Calculated properties

| Compound | Space group | Method | Remark | ΔHf [eV/atom] |
|---|---|---|---|---|
| AgScSe₃Zn | Cm, No. 8 | DFT-LDA | - | -0.83 |
| Mg5ZnO6 | P-4m2 | SevenNet-l3i5 (machine-learned potential) | - | -2.37 |
| Ca₂NbO₆Sc | Fm3̄m, No. 225 | r2SCAN meta-GGA | - | -3.33 |
| NaGa4 | I4/mmm | DFT (PBEsol) | - | -0.15 |
| Al₆RuZn₂ | P6̄2m, No. 189 | PET-OMat-S (machine-learned potential) | - | -0.21 |
| AgLaNiZn | R3m, No. 160 | HSE06 hybrid DFT | - | -0.26 |
| AuKO₂ | Cmcm, No. 63 | revTPSS | doubtful: it includes the strain energy of another functional's geometry | -0.75 |
| Mg₆SSe₂Te₃ | Pm, No. 6 | r2SCAN meta-GGA | - | -1.27 |
| Al₂CO | P4̄m2, No. 115 | WC | doubtful: it includes the strain energy of another functional's geometry | -1.28 |
| NbO₉Sn₂Sr₃ | P3̄m1, No. 164 | MACE-MPA-0 (machine-learned potential) | - | -2.53 |
| Fe₂TiZr | P4/mmm, No. 123 | PET-OMat-S (machine-learned potential) | - | -0.28 |
| Hf₂NbO₈Y | I4̄, No. 82 | DFT (PBEsol) | - | -3.35 |
| AgLi₃Pd₄Zr₄ | Imm2, No. 44 | HSE06 hybrid DFT | - | -0.43 |
| GeIrTi | P6̄m2, No. 187 | AM05 | - | -0.76 |
| Ti2CoGe | F-43m | WC | - | -0.31 |
| RhV₂W | P4/mmm, No. 123 | vdW-DF-cx | - | -0.19 |
| Cu₄LaPd | Cmmm, No. 65 | MACE-MPA-0 (machine-learned potential) | - | -0.32 |
| K₂S₃SeTa₂ | P3m1, No. 156 | DFT (PBEsol) | - | -1.17 |
| Ag₃In₂PdZr₂ | P4̄m2, No. 115 | SCAN+rVV10 | doubtful: it includes the strain energy of another functional's geometry | -0.38 |
| Ge₅Si₃ | Amm2, No. 38 | r2SCAN meta-GGA | - | 0.01 |
| CoRuAg | I4mm | DFT (PBEsol) | - | 0.36 |
| Ga₂SSe | C2/m, No. 12 | r2SCAN+D3(BJ) | - | -0.75 |
| MoV₄W | F4̄3m, No. 216 | MACE-MPA-0 (machine-learned potential) | - | -0.01 |
| Mg₇S₂Se₃Te₂ | R3m, No. 160 | r2SCAN+rVV10 | - | -1.36 |